- tetragonal GeIr4La2Si3 (P-4m2): r²SCAN enthalpy of formation -1.07 eV atom⁻¹
- Hf4MgN2Se (P-6m2): r²SCAN atomic volume 16.2 A^3/atom
- monoclinic C4F4N4SSe3Sn4 (Pm), -0.75% biaxial strain in the (001) plane: r2SCAN+rVV10 elastic strain energy 0.291 meV atom⁻¹, avg. in-plane stress (+ = tension) -0.244 GPa
- orthorhombic GeO8Sr4Ti (Cmmm): GGA-PBEsol atomic volume 13.1 A^3/atom